Al5Cu3IrRu (space group Cm) was studied in r2SCAN, where its density of states within about 0.2 eV of the Fermi level equals 0.298 states/eV per atom. Within PBEsol, AuRuTi4 (space group P4/mmm) (on the lattice of Zr4RuAu) is found to have a density of states within about 0.2 eV of the Fermi level of 0.817 states/eV per atom. Within MS2, InZnY2 (space group Amm2) is found to have a density of states within about 0.2 eV of the Fermi level of 0.939 states/eV per atom and a mean Fermi velocity of 3.003 10⁵ m/s. GaFe5Ge2 (space group I4/mmm) was studied in PBEsol+SOC, where its density of states within about 0.2 eV of the Fermi level equals 0.568 states/eV per atom, its largest spin moment on one atom equals 2.378 μB and its largest orbital moment on one atom, in size equals 0.054 μB. TiBrI2 (space group Ama2) (+3% uniaxial strain along [010]) was studied in rVV10 (remark: doubtful: the k-mesh, or the interpolation on it, may be too coarse), where its density of states within about 0.2 eV of the Fermi level equals 0.960 states/eV per atom, its spin polarisation near the Fermi level equals 52.18 % and its largest spin moment on one atom equals 0.149 μB. Pd6SbTe2 (space group I4mm) (at 5 GPa) was studied in r2SCAN, where its density of states within about 0.2 eV of the Fermi level equals 0.506 states/eV per atom. CoMoTiZr (space group P4mm) was studied in r2SCAN, where its density of states within about 0.2 eV of the Fermi level equals 0.828 states/eV per atom, its mean Fermi velocity equals 3.493 10⁵ m/s, its spin polarisation near the Fermi level equals -6.25 % and its largest spin moment on one atom equals 1.216 μB. BiSnIn (space group I4mm) was studied in r2SCAN, where its density of states within about 0.2 eV of the Fermi level equals 0.511 states/eV per atom and its mean Fermi velocity equals 10.63 10⁵ m/s. Within LDA (VWN), ordered Mg0.5Cd0.5Ni2Ga (space group Cmmm) (on the lattice of MgCdPt4Ga2) is found to have a density of states within about 0.2 eV of the Fermi level of 0.586 states/eV per atom. Within PBEsol, Ag6Si (space group P4/mmm) is found to have a density of states within about 0.2 eV of the Fermi level of 0.316 states/eV per atom. NbTi3Si2 (space group Fmm2) (on the lattice of ZrTi3Si2) was studied in r2SCAN, where its density of states within about 0.2 eV of the Fermi level equals 0.574 states/eV per atom. Within r2SCAN, Ca4Ir2Rh2AlGa (space group C2) is found to have a density of states within about 0.2 eV of the Fermi level of 0.383 states/eV per atom.